Calculated properties

DD-r2SCAN gives Sc_{Al} in rhombohedral perovskite lanthanum aluminate (ground-state configuration in each charge state) (remark: rough, as the host's stress is far from linear; not checked against measurements) a ∂(ε(+1/0) − E_VBM)/∂P of -5 meV/GPa and a d(E_C − E_T)/dp, +1/0 level of -3 meV/GPa.

DD-r2SCAN gives a Hf_{Si}-O_{i} pair in α-quartz silica (space group P3221) (ground-state configuration in each charge state) (remark: depends on the cell's size; not checked against measurements) a ∂(ε(-1/-2) − E_VBM)/∂P of 90 meV/GPa and a d(E_C − E_T)/dp, -1/-2 level of 39 meV/GPa.

HSE06 gives a Ta_{Hf}-V_{Zr} pair in HZO (HfZrO4) (space group Pc) (ordered phase of the alloy, minimum-energy defect configuration at each q) (remark: an unsure charge correction; its two charges lie on unlike sites or axes; not checked against measurements) a ∂(ε(-3/-4) − E_VBM)/∂P of 17 meV/GPa and a d(E_C − E_T)/dp, -3/-4 level of -6 meV/GPa.